amorphous indium gallium zinc oxide with an atomic ratio of In:Ga:Zn = 5:1:3, pristine
functional: r2SCAN ΔSCF
remark: such values missed their lab check; a learned potential made the glass
change in the mean binding-energy difference O 1s minus Ga 2p relative to crystalline β-Ga2O3, mean over 6 quenched samples: -0.39 eV
Δ⟨BE(O 1s) − BE(Ga 2p)⟩ vs. crystalline β-Ga2O3, lowest of 6 quenched samples: -0.59 eV
change in the mean O 1s − Ga 2p binding-energy difference relative to crystalline β-Ga2O3, highest of 6 quenched samples: -0.25 eV
1σ variation of the shift in mean ΔBE(O 1s − Ga 2p) across 6 quenched models: 0.12 eV
change in the mean O 1s − In 3d binding-energy difference relative to crystalline In2O3, mean over 6 quenched samples: 0.01 eV
change in the mean O 1s − In 3d binding-energy difference relative to crystalline In2O3, lowest of 6 quenched samples: -0.05 eV

amorphous InGaZnO4 (cooled at 3 K/ps), defect-free
functional: LAK ΔSCF on r2SCAN geometries
remark: such values missed their lab check; a learned potential made the glass
change in the mean binding-energy difference O 1s minus Ga 2p relative to crystalline β-Ga2O3, mean over 8 quenched samples: -0.23 eV
Δ⟨BE(O 1s) − BE(Ga 2p)⟩ vs. crystalline β-Ga2O3, lowest of 8 quenched samples: -0.29 eV
change in the mean O 1s − Ga 2p binding-energy difference relative to crystalline β-Ga2O3, highest of 8 quenched samples: -0.13 eV
1σ variation of the shift in mean ΔBE(O 1s − Ga 2p) across 8 quenched models: 0.05 eV
change in the mean O 1s − In 3d binding-energy difference relative to crystalline In2O3, mean over 8 quenched samples: 0.14 eV
change in the mean O 1s − In 3d binding-energy difference relative to crystalline In2O3, lowest of 8 quenched samples: -0.01 eV

Ga2O3 in the amorphous state, sample 6, generated by quenching, no defect introduced
functional: HSE06 ΔSCF on r2SCAN geometries
remark: such values missed their lab check; a learned potential made the glass
change in the average O 1s − Ga 2p binding energy difference relative to crystalline β-Ga2O3: -0.03 eV